the reaction Ni(CH2CHCH2)(Cp)* → Ni(CH2CCH2)(Cp)* + H* on Ni-terminated δ-Ni2Si(100) (axes b < a < c) precovered with 4.8 I per nm² (1.05 nm² cell) was studied in harmonic transition-state theory on rev-vdW-DF2 (remark: this method missed its lab check on clean surfaces' barriers; the barrier may be too high, as the path starts above the reactants' lowest state; the layer rearranges into a higher form than its reference, and a lower one may exist; a lower path may have been missed; may be too fast, as any rise to the separated fragments isn't counted), where its log10 of the forward rate coefficient in s⁻¹ at 200 °C equals 2.7, its log10 of the forward rate coefficient in s⁻¹ at 300 °C equals 4.5 and its log10 of the forward rate coefficient in s⁻¹ at 400 °C equals 5.8.